Q: What does vdW-DF2 give for SiH$_2$I$_2$(ads) on clean Ti(0001) (coverage 0.84 per nm², reacted: split into SiH (on Ti), H (on Ti) and 2 × I (on Ti), 1 Si-H and 2 I-Si bonds opened) (remark: the same calculation in r2SCAN+rVV10 missed its lab check)?
A: The reactive chemisorption energy, gas-phase reference (negative = exothermic) is -5.78 eV.

Task: estimate the rev-vdW-DF2 result for Ir(CH2CHCHCH2)Cp adsorbed on Ir(211) precovered with 7.7 CO per nm² (supercell area of 1.82 nm²).
Answer: shortest adsorbate-surface Ir-Ir bond length 2.69 angstrom, smallest bond length between C of the adsorbate and Ir of the surface 2.12 angstrom, maximum Ir-C bond length within the adsorbate 2.26 angstrom and maximum C-C bond length within the adsorbate 1.47 angstrom

Q: What does RPBE//rev-vdW-DF2 give for SiH$_3$CH$_3$* dissociation to SiH$_2$CH$_3$* + H* over Si-precovered, Si-terminated CoSi$_2$(111) (16.1 adatoms/nm²) (supercell area of 1.12 nm²) (remark: the reactant is unbound in this method, so this means little)?
A: The forward activation barrier from the adsorbed reactant is 0.75 eV.

Task: estimate the one-shot HSE06 on r²SCAN+rVV10 orbitals and geometries result for a freestanding (100)-oriented tetragonal Hf$_{0.5}$Zr$_{0.5}$O$_2$ (P42/nmc) thin film with a thickness of 12 cation layers (indices in the a, b, c = 3.6, 3.6, 5.2 Å setting, Hf/Zr alternating plane by plane, adsorbate-free) (remark: this method missed its lab check; the k-mesh can miss a band edge).
Answer: ionisation potential from the bulk valence band maximum averaged over the two faces 6.95 eV

Task: estimate the rev-vdW-DF2//r²SCAN+rVV10 result for the reaction SiH4(g) → SiH3* + H* (dissociative adsorption; SiH3 goes to the In atom and H to the N atom) at two top atoms that face each other across a trough (bare In and bare N) on clean InN(10-10) (1.61 nm² cell) (remark: r2SCAN+rVV10 missed its lab check on barriers; a lower path may exist; other bonds change too; the product isn't quite the equation's).
Answer: barrier for the reverse reaction 0.96 eV

Task: estimate the PBEsol ΔSCF on r²SCAN+rVV10 geometries result for a C atom (bonded to O and Co; one of 2 alike) of intact adsorbed CoCp(CO)2 on bare, unpassivated (100) MgO (at a coverage of 0.71/nm²) (remark: its lab check passed, but had no case like this; less sure, as electrons probably drifted into a level that the hole pulls down).
Answer: C 1s BE (vs. E$_{vac}$ of the adsorbate-free surface, one-point calibration to experiment) 292.47 eV

Task: estimate the RPBE//rev-vdW-DF2 result for Ni(EtCp)2 adsorbed on Ni/Si-terminated NiSi(111) precovered with 3.9 CH3 per nm² (supercell area of 1.54 nm²) (remark: the same calculation in rev-vdW-DF2 missed its lab check on clean surfaces).
Answer: adsorption energy E$_{ads}$ (negative = bound) 0.36 eV and change in adsorption energy relative to the clean surface (positive = weaker binding) 0.95 eV

Q: What does RPBE give for beryllium oxide (P6$_3$mc) (wurtzite phase, under pure shear stress on the (0001) plane in the [1$\bar{1}$00] direction)?
A: The true shear stress at a shear strain of 21% is 22.2 GPa, the true shear stress at a shear strain of 24.5% is 23.9 GPa, the true shear stress at a shear strain of 28% is 24.9 GPa, the true shear stress at a shear strain of 29.1% is 25.1 GPa, the true shear stress at a shear strain of 29.8% is 25.1 GPa and the true shear stress at a shear strain of 30.6% is 24.7 GPa.

Q: What does RPBE on rescaled rev-vdW-DF2 geometries give for Ag-doped Mo(111) (one substitutional dopant, site 0.7 Å below the surface) (remark: the same calculation in rev-vdW-DF2 missed its lab check on pure metals)?
A: The substitution energy E$_{sub}$ (Ag on the Mo site, elemental solid reference states) is 0.98 eV and the E$_{segr}$ from a like site at 5.2 Å depth to this site (negative if exothermic) is -1.29 eV.

Q: What does rev-vdW-DF2 on r²SCAN+rVV10 geometries give for the reaction Si-C + HCl → Si-Cl + H-C of one molecule with one Si-C bond in Si$_{42}$C$_{10}$O$_{64}$ model of amorphous silicon oxycarbide containing 9 at.% carbon and no hydrogen (local environment of one typical 1.89 Å bond: 3 O and 1 C around the attacked Si, 4 Si around the leaving C, whose remaining bonds make 107°, 114° and 117° with that bond) (remark: barely checked against measurements; the glass is a bond-switching model; probably about 0.2 eV too low, to judge by coupled cluster on molecules)?
A: The energy of the transition state with respect to the separated reactants (free molecule and glass) is 2.82 eV and the E$_{TS}$ − E(lowest state of the molecule beside the bond) is 1.80 eV.

Task: estimate the ωB97M-V//r²SCAN+rVV10 result for the reaction Sc(CO)2* + 3 F* → Sc vacancy + ScF3(CO)2(g) at a top Sc atom (originally bonded to 6 F) on hexacoordinate site on the (100) face of ScF$_3$ (1.62 nm² supercell) (remark: not checked against measurements; a state may be metastable; includes a rearrangement of the surface; the vacancy's form may be peculiar to r2SCAN+rVV10).
Answer: energy required for desorption of the etch product 3.58 eV

Task: estimate the RPBE on r²SCAN geometries result for one impact of a neutral 50 eV Ar atom on rearranged form of amorphous Si3N4 with NH2 and NH (incident at 55° from the normal, on a line that passes 1.34 Å from H 2.4 Å below the top and 1.36 Å from N 3.0 Å below the top, slab at 0 K, at the moment of the greatest force on the projectile) (remark: not checked against measurements; one trajectory, not a mean; a learned potential made the glass).
Answer: potential energy with respect to the substrate at rest and the projectile at infinite separation 22.86 eV

Q: What does r²SCAN on HSE06 geometries give for Ir$_\text{Ga}$ in IGZO (P2/m) (Ga and Zn ordered in rows, charge 0, spin 1, about Cs symmetry, nucleus: O with 1 Ga at 1.86 Å, 1 Zn at 1.99 Å and 1 Ir at 2.02 Å, 2.02 Å from the atom with the most spin, mean of 2 alike)?
A: The e²qQ/h for ¹⁷O is 5.97 MHz and the Voronoi spin population of the atom is 0.127 electrons.

Task: estimate the r²SCAN+rVV10 result for the band of the torsion of OH bonded to Si (one mode per cell) at the reacting site after the step Ge-O-H* + HfCl4 → Ge-O-HfCl3* + HCl (earlier: GeCl4 binds at O-H and loses Cl as HCl, then H2O replaces the grafted group's Cl with OH, releasing HCl (three times)) on α-cristobalite SiO2(101) with 4.9 single silanols per nm² (1.6 nm² cell) (remark: not checked against measurements; the product may have lower forms; less sure, as it couples to atoms that were held).
Answer: IR intensity per cell from the dynamic dipole normal to the surface 14 km/mol

Q: What does LDA on r²SCAN+rVV10 geometries give for Fe replacing Ti at the 180° (110) DW in tetragonal-phase PbTiO$_3$ (under SrTiO$_3$ epitaxial constraint on a and b, charge state -1, defect at (0.5, 0.5, 0.5) in paraelectric-cell coordinates, wall area per defect 91 Å²) (remark: not checked against measurements; uncorrected for its images' field, which can attract the wall)?
A: The energy of attraction between the defect and the domain wall (negative if they repel) is 0.020 eV and the abs(E$_{domain}$ 1 − E$_{domain}$ 2) of the defect is 0.001 eV.

Q: What does transition-state theory on PBEsol with r²SCAN+rVV10's prefactor give for an individual Cu atom on the (0001) surface of Os (remark: the same calculation in r2SCAN+rVV10 missed its lab check on barriers; only a scale, as the barrier is under 3 kT)?
A: The rate constant k$_{hop}$(400 °C) per path, easiest direction is 1.3e+11 s⁻¹.

Task: estimate the r²SCAN-D4/SMD//B3LYP-D4 result for the aqueous cleavage of the Hf-N bond of Hf(NH2)3-NHHf(NH2)3 (a cluster model of a nitrogen-rich nitride of Hf) by F⁻ (3 further explicit waters, etchant at 1 mol/L, an alternative to the lowest path found, a path on which the metal first binds the new group) (remark: this method missed its lab check; rough, as a constrained structure stands in for a saddle; the metal has fewer neighbors than in many solids, so may react far more easily than its film; the metal may hold too few waters; ωB97M-V's barriers on metals are below measured ones; forms with a further bridge, which can be much lower, were left out).
Answer: Δ‡G at 25 °C (greatest increase from the reactants or any preceding local minimum) 54.0 kJ/mol

Task: estimate the LDA result for ZrO$_2$ in the tetragonal P42/nmc phase with 6.25% calcium and 12.5% niobium substitution on the cation sublattice (zero pressure, one Zr$_{26}$Nb$_4$Ca$_2$O$_{64}$ SQS) (remark: the same calculation in r2SCAN+rVV10 missed its lab check).
Answer: energy relative to the polar o-phase (Pca2_1) 3.8 meV per formula unit

Task: estimate the r2SCAN result for 4H-SiC (space group P6₃mc) in which Tl replaces 6.25% of the C atoms (3.0×10²¹ cm⁻³) (periodic supercell, dopant charge state q = 0, h site next to 4 Si, undoped r2SCAN cell parameters, site point group 3m, SOC not included) (remark: not checked against measurements; the structure may be peculiar to so small a cell; another form is close in energy, and other methods may prefer it).
Answer: normalized valence-band group velocity (to the undoped band), corrected for dopant-superlattice folding, at the one-hole-per-dopant level 0.73, retained spectral weight of the unfolded valence band at the energy corresponding to one hole per dopant 63 %, atom-projected Tl fraction of the valence band at E$_F$ for a hole density equal to the dopant density 0.3 % and undoped valence-band weight on the to-be-substituted atom at E$_F$ for a hole density equal to the dopant density 4.6 %

Q: What does rev-vdW-DF2 give for an ordered monolayer of the sulfonic acid C12H26O3S (R-SO3H → RSO3* + ½ H2, R = dodecyl) on bare Al(111) surface (remark: this kind of calculation missed its lab check)?
A: The packing density with the lowest energy per molecule among 3.63, 4.15 and 4.84 is 3.63 molecules/nm².

Q: What does r2SCAN give for an O vacancy near the interface of SiO2 on GaN(1-100) (0.7 Å into the amorphous SiO2 from interface 1, total charge 0, reaction: the O vacancy + H2 → 2 H on its cations) (remark: one path at one site in one model; an end point may not be fully relaxed; more than one step, with one saddle converged; the path dips below its end; the end differs between HSE06 and r2SCAN; only H's modes are counted; not checked against measurements)?
A: The forward-barrier shift from zero-point motion with hydrogen is -0.004 eV, the zero-point energy correction to the forward activation energy, with deuterium is -0.003 eV, the ΔZPE‡_rev (H) is -0.072 eV, the zero-point shift of the backward barrier, ²H is -0.051 eV, the reaction-energy shift from zero-point motion for ¹H is 0.068 eV and the change in reaction energy due to zero-point energy, deuterated is 0.048 eV.

Q: What does r²SCAN+rVV10 give for monoclinic (P21/c) Hf0.5Zr0.5O2 with Zn on 3.12% of the cation sites and compensating vacancies on 1.56% of the O sites (clamped to the polar phase's (001) plane at 0% biaxial strain, in its own lowest orientation, one quasi-random Zr16Hf15ZnO63 cell) (remark: not checked against measurements)?
A: The relative energy with respect to the ferroelectric Pca2_1 film is -32.4 meV per formula unit.

Task: estimate the HSE06 on r²SCAN+rVV10 geometries result for polar orthorhombic (Pca21) HfO2 with Y on 6.25% of the cation sites, Gd on 6.25% of the cation sites and compensating vacancies on 3.12% of the O sites (stress-free, one quasi-random Hf28Y2Gd2O62 cell, uniform polarization reversal with oxygen crossing the cation planes, through Pbcm) (remark: 4f levels left out).
Answer: calculated energy gap (at the transition state) 4.85 eV

Task: estimate the LAK on r²SCAN geometries result for an In atom (bonded to 6 O at 2.11 to 2.34 Å) in amorphous In-Zn-O with In:Zn = 1:2 (defect-free, melt-quenched sample 3) (remark: such values missed their lab check, which had only other elements; a learned potential made the glass; the sign means little, as η is near 1).
Answer: quadrupole coupling constant C_Q of ¹¹⁵In 165 MHz

Q: What does rev-vdW-DF2//r²SCAN+rVV10 give for a neutral N atom on Si's site in bromine-passivated silicon (001) surface with 2×1 periodicity (2.36 nm² supercell) (remark: r2SCAN+rVV10 missed its lab check; includes a rearrangement of the surface; other bonds change too; the dopant has lost some of that site's bonds)?
A: The surface-layer segregation energy, referenced to the ninth layer, negative if favourable is -0.76 eV.

Q: What does binary-encounter-Bethe (BEB) theory on G0W0 levels//ωB97X-D3(BJ) give for gaseous In(OiPr)2 (name: diisopropoxoindium) (remark: not checked against measurements)?
A: The electron-impact TICS at 8 eV is 0.00390 Å², the electron-impact TICS at 10 eV is 0.289 Å², the electron-impact TICS at 12 eV is 1.18 Å², the electron-impact TICS at 15 eV is 3.54 Å², the electron-impact TICS at 20 eV is 9.05 Å² and the electron-impact TICS at 30 eV is 17.1 Å².

Q: What does r²SCAN ΔSCF give for Al on Zn's site next to a vacancy of Zn in zinc-blende ZnSe (F-43m) (charge -1, atom: Se with 3 Zn at 2.38 to 2.39 Å, 2.3 Å from the defect) (remark: such values missed their lab check, which had only other elements)?
A: The Se 3d core-electron binding energy shift (ΔCEBE) relative to the pristine lattice is -1.09 eV, the initial-state Se 3d binding-energy shift with respect to the pristine crystal is -1.12 eV and the final-state contribution to the Se 3d core-level shift relative to the perfect crystal is 0.03 eV.

Q: What does HSE06 give for the Li$_\text{Al}$–Zn$_\text{Al}$ center in aluminum nitride (lowest-energy configuration for each charge state) (remark: the spin is unsure; not checked against measurements)?
A: The V$_{rel}$ (q = 0) is 8.2 Å3, the rate of change of formation energy with (001) in-plane biaxial tensile strain at charge 0 is -204 meV/%, the dE_f/dε for uniaxial stress ∥ [100] (ε > 0 in tension, q = 0, min. over orientations) is -73 meV/% and the strain derivative of the defect formation energy for uniaxial stress along [100] (tensile strain positive), charge state 0, maximum over defect orientations is -71 meV/%.

Q: What does r²SCAN+rVV10 give for the reaction Sn(CH3COO)3* + F* + CH3COOH(g) → Sn(CH3COO)4* + HF(g) at a top Sn atom (originally bonded to 6 F) on SnF$_4$ (001) surface (1.65 nm² supercell) (remark: not checked against measurements)?
A: The ligand uptake energy (negative = exothermic) is -0.10 eV.

Q: What does ωB97M-V//ωB97X-D3(BJ) give for the gas-phase oxidative addition WCp2 + GeH4 → WH(GeH3)Cp2 (remark: this method missed its lab check on activation energies; spin-contaminated; strong spin-orbit coupling is left out)?
A: The enthalpy of activation at 298 K (singlet pathway, from separated reactants) is 26.6 kJ/mol.

Task: estimate the LAK with a full core hole on r²SCAN geometries result for an O atom (neighbours Ga at 1.86 Å (which has 4 O), Ga at 1.90 Å (5 O), Ga at 2.04 Å (5 O); 3.81 Å from the defect) at an O vacancy (charge 0; the missing O was bonded to 3 Ga; nearest metals Ga at 1.4 Å, Ga at 1.6 Å, Ga at 2.3 Å, Zn at 3.2 Å and Ga at 3.3 Å) in amorphous Ga-Zn-O with Ga:Zn = 2:1 (remark: such values missed their lab check; a learned potential made the glass).
Answer: chemical shift of the O K absorption edge onset vs. the same atom with the defect absent -0.26 eV and O K-edge absorption centroid shift relative to the same atom without the defect 0.10 eV

Q: What does RPBE on r²SCAN geometries give for Ag$_\text{Nb}$ in niobium (Im$\bar{3}$m) (remark: not checked against measurements)?
A: The dissolution energy of Ag, referenced to bulk Ag is 0.53 eV.